First-principles data

r2SCAN predicts that CaLa2Zn9 in R-3m has an ω_p of 4.37 eV, an rms band velocity at the Fermi level of 5.11 ×10⁵ m/s, a product of resistivity and mean free path of 13.9 ×10⁻¹⁶ Ω m², a lowest Drude plasma frequency of 4.34 eV, a ħω_p (max) of 4.42 eV and a resistivity–mean free path product along the best axis of 13.6 ×10⁻¹⁶ Ω m².

r2SCAN gives Au2Zn2Al in Cmc2_1 an ω_p of 5.77 eV, an rms band velocity at the Fermi level of 10.1 ×10⁵ m/s, a product of resistivity and mean free path of 16.3 ×10⁻¹⁶ Ω m², a lowest Drude plasma frequency of 4.12 eV, a ħω_p (max) of 7.55 eV and a resistivity–mean free path product along the best axis of 10.1 ×10⁻¹⁶ Ω m².

r2SCAN gives Mg8IrGa2 in C2/m an ω_p of 4.85 eV, an rms band velocity at the Fermi level of 7.58 ×10⁵ m/s, a product of resistivity and mean free path of 16.8 ×10⁻¹⁶ Ω m², a lowest Drude plasma frequency of 4.46 eV, a ħω_p (max) of 5.04 eV and a resistivity–mean free path product along the best axis of 15.6 ×10⁻¹⁶ Ω m².

r2SCAN gives Y4InSn3 in Pmm2 an ω_p of 3.28 eV, an rms band velocity at the Fermi level of 4.47 ×10⁵ m/s, a product of resistivity and mean free path of 21.3 ×10⁻¹⁶ Ω m², a lowest Drude plasma frequency of 2.06 eV, a ħω_p (max) of 4.72 eV and a resistivity–mean free path product along the best axis of 10.1 ×10⁻¹⁶ Ω m².